Calculated properties

| Formula | Symmetry | Method | Result |
|---|---|---|---|
| Pb₄HfZrSn₂O₁₂ | Amm2 | PBEsol | theoretical density 9.067 g/cm3; average nearest-neighbour interatomic distance 2.127 Å; a 8.163 Å; lattice parameter b 8.204 Å; unit-cell parameter c 8.356 Å; mean bond length at the Zr site for 6-fold coordination 2.084 Å |
| Na₃Ta₂SbO₉ | P3̄m1 | LDA | theoretical density 6.435 g/cm3; average nearest-neighbour interatomic distance 2.114 Å; a 5.534 Å; unit-cell parameter c 6.778 Å; mean bond length at the Ta site for 6-fold coordination 1.958 Å; mean bond length at the Sb site for 6-fold coordination 1.953 Å |
| Sc₂HfZrCo₄In₂ | Amm2 | LDA | theoretical density 8.711 g/cm3; average nearest-neighbour interatomic distance 2.546 Å; a 3.269 Å; lattice parameter b 9.962 Å; unit-cell parameter c 9.658 Å; mean bond length at the Zr site for 6-fold coordination 2.626 Å |
| In₂Al₃As₂P₃ | Cm | PBEsol | theoretical density 3.957 g/cm3; average nearest-neighbour interatomic distance 2.420 Å; a 21.00 Å; lattice parameter b 4.032 Å; unit-cell parameter c 5.697 Å; conventional-cell β 105.7 degrees |